First-principles data

At the PBEsol level, the band of the Si-O stretch of OH bonded to Si (mixed with the motion of the slab's own bonds; the lower in wavenumber of 2 such; one mode per cell) at the reacting site before the step O-HfCl3* + H2O → O-HfCl2(OH)* + HCl (earlier: HfCl4 binds at O-H and loses Cl as HCl) on α-cristobalite SiO2(101) slab bearing 4.9 single silanols (≡Si-OH) per square nanometer of surface (1.6 nm² cell) (remark: not checked against measurements) shows an IR band intensity per simulation cell (electric field along the surface normal) of 27 km/mol.
According to LAK on r²SCAN geometries, P63mc AlN containing 1.3×10²¹ cm⁻³ of As_N substitutional defects (2.78% of N sites) (periodic array of neutral dopants, at the undoped r2SCAN lattice, no spin-orbit coupling) (remark: not checked against measurements) has a CBM shift upon doping, with host-core alignment of -0.038 eV, an unfolded weight at the conduction band edge Ec of 89 % and an As share of the CB edge of 0.7 %.
At the ωB97M-V/C-PCM//B3LYP-D4 level, F⁻-induced Si–C bond scission in Si(OH)3–CH3 (low-k SiCOH cluster model) in aqueous solution (1 further explicit water, etchant at 1 mol/L, associative path) (remark: this method missed its lab check; with so few waters the separated reactants lie too high, so the etchant seems too reactive) shows a ΔG(separated reactants → reactant complex) at 25 °C of -13.5 kJ/mol, a ΔG‡(TS1) vs. separated reactants (Si–F formation, 25 °C) of 18.6 kJ/mol, a free energy ΔG of the reaction intermediate referenced to infinitely separated reactants (adduct, 25 °C) of 10.1 kJ/mol, a relative Gibbs energy of TS2 at 25 °C (Si-C cleavage and 2 H transfers, separated reactants = 0) of 121.7 kJ/mol and a free energy of the product complex with respect to the isolated reactants at 25 °C of -92.5 kJ/mol.
At the r²SCAN+rVV10 level, a free-standing (011) film of 8 cation layers cut from polar orthorhombic (Pca21) ZrO2 (polar axis c, with 3 × (O replaced by 2 F) on each face per 38 Å² cell) (remark: not checked against measurements) shows a cation layer 7 effective coordination number (layers numbered from the +P face) of 7.3.
According to r²SCAN+rVV10, polar orthorhombic HfO2 (space group Pca2_1) with 3.12% of the cations replaced by Y and 3.12% by V (stress-free, one quasi-random Hf30YVO64 cell) has an effective coordination number (ECN) of O of 3.3 and a mean bond distance of O to its bonded neighbours of 2.115 Å.
At the one-shot HSE06 on r²SCAN+rVV10 orbitals and geometries level, a free-standing (001) film of 6 cation layers cut from antipolar orthorhombic (Pbca) HfO2 (indexed on a 10.0 × 5.2 × 5.0 Å cell, bare, doped with 2 La for Hf and 1 O vacancy per 52 Å² cell, dopants in the second cation layer) (remark: not checked against measurements; includes a lasting rearrangement of the host; the k-mesh can miss a band edge) shows an ionisation energy at the face closer to the dopants of 7.32 eV, an ionization potential on the side away from the dopants of 7.84 eV, an electron affinity Eea of the film face nearer the dopant atoms of 2.11 eV, an EA (far face) of 2.62 eV and a calculated band gap (counting any surface states) of 5.21 eV.
At the r2SCAN level, substitutional P at a Si site of the coincidence interface joining Si-terminated NiSi2(111) to N-terminated TiN(111) (substituting for Si 1.7 Å from the interface plane, one solute atom per 0.88 nm², matched at 7:12 surface cells, rotated by 10.9°, TiN strained by -2.8% and -2.8%) (remark: not checked against measurements; an idealized interface, with no sites tried inside the TiN) shows a solute binding energy relative to a substitutional site in bulk NiSi2, negative if bound of -0.68 eV.
At the HSE06 level, a dangling bond on an N atom bonded to three Ga, near the Si3N4–GaN(1-100) interface (0.8 Å into the GaN from interface 1) (remark: one site in one model; the carrier is trapped on other atoms nearby; this method failed its lab check on Si and SiC) shows a defect level (0/-1) above EV of a-Si3N4 of 0.92 eV and a thermodynamic transition level (0/-1), energy below the conduction band minimum of amorphous Si3N4 of 3.53 eV.